1. α-cristobalite SiO₂ (101) with silanol number α_OH = 4.9 nm⁻² (single silanols), surface O atom (bonded to H, and to Si of the adsorbate; accepting an H bond from O, donating an H bond to O; 0.9 Å above the adsorbate-free surface's top heavy atom) beside reacted SiF2 (turned into F2HOSi (with OH from the slab, on Si)), surface coverage 0.61 nm⁻²: r2SCAN+rVV10 (remark: other products may be lower) bond length O-H 0.98 Å, bond length O-Si (to the adsorbate) 1.62 Å, hydrogen-bond length from H to its acceptor (donated to O) 1.81 Å, hydrogen-bond length from H to its acceptor (accepted from O) 1.89 Å
2. reaction (MeCp)* → cyclo[C(CH2)CHCHCHCH]* + H* on Al/Sc-terminated Al3Sc(111): harmonic transition-state theory on RPBE//rev-vdW-DF2 log10 of the forward rate constant in s⁻¹ (200 °C) -1.0, log10 of the forward rate constant in s⁻¹ (300 °C) 1.4, log10 of the forward rate constant in s⁻¹ (400 °C) 3.2, log10 of the backward rate constant in s⁻¹ (300 °C, per site at unit coverages) 3.6
3. the second transition state in the aqueous cleavage of the Si-N bond of SiH(NH2)2-NHSiH3 (a cluster model of hydrogen-rich nitride or polysilazane) by HF with H3O⁺, 3 further explicit waters, etchant at 1 mol/L, its parts already together, associative path; at this point: Si-O forms: B3LYP-D4/C-PCM Si-N distance (bond to the leaving group) 1.724 Å, magnitude of the imaginary frequency 79 cm-1, Si-O distance (forming bond) 2.986 Å, angle between the forming bond and the bond to the leaving group 172 degrees
4. amorphous Ta2O5, one Ar atom: transition-state theory on rev-vdW-DF2 on r2SCAN+rVV10 geometries (remark: not checked against measurements; a learned potential made the glass; uncertain by an order of magnitude or more; a real film may be far more permeable; in some cells one of the path's saddles is unconfirmed, so the barrier may be too low) log10 of the permeability in mol/(m s Pa) (dilute gas, 25 °C, median over 5 cells) -72.0, log10 of the permeability in mol/(m s Pa) (dilute gas, 200 °C, median over 5 cells) -50.7, log10 of the permeability in mol/(m s Pa) (dilute gas, 400 °C, median over 5 cells) -39.9
5. wurtzite aluminum nitride [P6₃mc], Fe-for-Al substitution, 1×10^20 uncharged defects per cm³, each with 5 unpaired electrons, mean over directions: r2SCAN + T-matrix and Boltzmann transport (remark: this method missed its lab check; leaves out scattering by the defect's spin or reorientation) lattice thermal conductivity at 200 K 319 W/(m K), lattice thermal conductivity at 400 K 146 W/(m K), lattice thermal conductivity at 600 K 97.6 W/(m K)
6. freestanding (010)-oriented HfO₂ thin film 2 cation layers thick, cut from the ferroelectric orthorhombic Pca2_1 phase, polarization axis c, lattice free to relax in plane, areas based on the as-cleaved geometry, adsorbate-free: LDA on r2SCAN+rVV10 geometries (remark: not checked against measurements; the film left that phase as it relaxed, and what it became depends on the search) excess energy per surface area (mean of both faces, relative to the crystal) 1.932 J/m², energy relative to the bulk monoclinic (P21/c) phase 1636.0 meV per cation, magnitude of the difference between its faces' vacuum levels 0.01 eV
7. Σ7 (111) twist grain boundary in fcc Ir: DFT (PBEsol) (remark: the same calculation in r2SCAN missed its lab check) grain boundary energy 0.942 J/m²
8. W (tungsten) [Im3̄m], oxygen atoms inserted at random interstitial positions, defect-to-lattice-site ratio 12.0:100: DFT (PBEsol) (remark: not fully relaxed) typical distance from O to the nearest O 2.45 Å, typical distance from O to the nearest W 1.97 Å, typical distance from W to the nearest W 2.63 Å
9. aqueous [Zr(H2PO2)(OH)3(H2O)2], octahedral, singlet, ligand bound by 1 O; ligand, in any protonation state: hypophosphite: B3LYP-D4/C-PCM with 12 explicit outer waters mean bond length from Zr to the ligand's O 2.132 Å, mean bond length from Zr to hydroxide 2.024 Å, mean bond length from Zr to water 2.290 Å, number of hydrogen bonds donated to the outer waters 4, number of hydrogen bonds accepted from the outer waters 5
10. polar orthorhombic (Pca21) HfO2 with La on 6.25% of the cation sites and compensating vacancies on 1.56% of the O sites, (001) film at +2% biaxial strain, one quasi-random Hf30La2O63 cell: r2SCAN+rVV10 volume per cation site 34.75 Å³, mean polar displacement of the anions from their fluorite sites 0.252 Å, mean in-plane stress (positive if tensile) 7.7 GPa
11. Ga₂O₃ in the amorphous phase, O vacancy (charge +1; the missing O was bonded to 3 Ga; nearest metals Ga at 1.7 Å, Ga at 2.0 Å, Ga at 2.3 Å, Ga at 3.3 Å and Ga at 3.3 Å): HSE06 on r2SCAN geometries (remark: not checked against measurements; a learned potential made the glass; this form is never the stable one in HSE06) standard deviation of the whole ESR pattern from In, Ga and H hyperfine splittings 69.2 mT, standard deviation of the whole ESR pattern from In, Ga and H hyperfine splittings (without the nucleus that adds most) 25.9 mT, participation ratio of the spin (as a share of a cell of about 180 atoms) 0.039
12. gas-phase reaction Ni(CO)3(NH3) → Ni(CO)2(NH3) + CO: a collision-limit estimate on r2SCAN-D4//PBE0-D3(BJ) (remark: not checked against measurements) log10 of an upper bound on the high-pressure rate constant in s⁻¹ (200 °C) 3.5, log10 of an upper bound on the high-pressure rate constant in s⁻¹ (300 °C) 6.1, log10 of an upper bound on the high-pressure rate constant in s⁻¹ (400 °C) 7.9
13. adsorbed H atom on F-precovered Rh(111), F precoverage 11.9 × 10¹⁴ cm⁻², in-plane cell area 1.01 nm²: rev-vdW-DF2 net Bader charge on the adsorbate -0.06 e, work function change on adsorption 0.00 eV, highest harmonic wavenumber of the adsorbate 1205 cm-1
14. the gas-phase reaction Ti(NHtBu)(NMe2)3 → Ti(NMe2)3 + NHtBu: a collision-limit estimate on r2SCAN-D4//PBE0-D3(BJ) (remark: not checked against measurements) log10 of an upper bound on the high-pressure rate constant in s⁻¹ (200 °C) -18.7, log10 of an upper bound on the high-pressure rate constant in s⁻¹ (300 °C) -11.9, log10 of an upper bound on the high-pressure rate constant in s⁻¹ (400 °C) -7.2
15. dissociation of adsorbed NH₃ to adsorbed NH₂ and H on Ru(0001) with 1.9 preadsorbed acetylacetonate ligands per nm², 1.59 nm² cell, acac: acetylacetonate: harmonic transition-state theory on RPBE//rev-vdW-DF2 (remark: the barrier may be too high, as the path starts above the reactants' lowest state; any barrier to entering the layer is left out) log10 of the reaction probability per collision from the gas (300 °C, if the layer doesn't block it) -10.8
16. the gas-phase dissociation ZrFCl⁺ → ZrF⁺ + Cl: ωB97M-V//ωB97X-D3(BJ) (remark: not checked against measurements) dissociation energy at 0 K 4.73 eV
17. chlorine substituting for oxygen in amorphous In₂O₃: HSE06 hybrid DFT (remark: a learned potential made the glass; not checked against measurements; the sites that gave a value needn't be typical) standard deviation over sites of the reaction energy of filling the O vacancy (from ½Cl2, charge 0 when empty and +1 when filled, Fermi level at the conduction band minimum) 0.32 eV, standard deviation over sites of the reaction energy of filling the O vacancy (from ½Cl2, charge +2 when empty and +1 when filled, Fermi level at the conduction band minimum) 0.26 eV
18. gas-phase dissociative ionization e⁻ + GaMe3(NCMe) → GaMe3 + MeCN⁺ + 2 e⁻, NCMe: acetonitrile: r2SCAN-D4//ωB97X-D3(BJ) (remark: not checked against measurements) thermochemical threshold energy at 0 K 12.14 eV
19. amorphous gallium-zinc oxide (1:1 Ga:Zn), O atom (neighbours Ga at 1.83 Å (which has 3 O), Ga at 1.85 Å (4 O), Zn at 1.91 Å (4 O); 2.95 Å from the defect) at an O vacancy (charge +1; the missing O was bonded to 1 Ga and 2 Zn; nearest metals Ga at 1.8 Å, Zn at 2.1 Å, Zn at 2.2 Å, Ga at 2.9 Å and Ga at 3.3 Å): LAK on r2SCAN geometries (remark: not checked against measurements; a learned potential made the glass; this form is never the stable one in HSE06) isotropic ¹⁷O hyperfine coupling -104 MHz, principal ¹⁷O hyperfine value (smallest in size) -95.0 MHz, principal ¹⁷O hyperfine value (middle in size) -95.0 MHz, principal ¹⁷O hyperfine value (largest in size) -123 MHz
20. Cl at the Σ9 symmetric tilt grain boundary with [11̄0] tilt axis and (114) habit plane in fcc Cu, 1.08 nm² per solute atom: r2SCAN meta-GGA (remark: only its sign was checked against measurements) Rice-Wang change in the work of separation per solute atom (negative if embrittling) (solute at its most stable site on either fracture surface) -3.46 eV, change in the work of separation per area (solute at its most stable site on either fracture surface) -0.51 J/m²
21. tausonite (strontium titanate), Hf-for-Ti substitution: r2SCAN with HSE06 band edges only stable charge 0.00 e
22. non-crystalline In–Ga–Zn oxide with [In]:[Ga]:[Zn] = 3:1:2, Ga atom (bonded to 4 O; to 5 O without the defect; 2.18 Å from the defect) at an O vacancy (charge +2; the missing O was bonded to 3 In and 1 Ga; nearest metals Ga at 2.2 Å, In at 2.3 Å, In at 2.4 Å, In at 2.5 Å and Zn at 3.2 Å): LAK on r2SCAN geometries (remark: such values missed their lab check; a learned potential made the glass; the sign means little, as η is near 1) quadrupole coupling C_Q of ⁷¹Ga -13.8 MHz
23. w-AlN:In with In at 16.7% of cation sites, -1% biaxially strained (0001) film, disorder represented by a single Al₄₀In₈N₄₈ SQS, concerted polarization flip through the flat-layered hexagonal structure: r2SCAN+rVV10 volume per cation site (at the transition state) 20.34 Å³, c/a ratio (at the transition state) 1.517, calculated band gap (at the transition state) 3.02 eV
24. gas-phase dissociative ionization e⁻ + RhMeF2 → RhMeF + F⁺ + 2 e⁻: CCSD(T)//ωB97X-D3(BJ) (remark: not checked against measurements) thermochemical threshold energy at 0 K 21.45 eV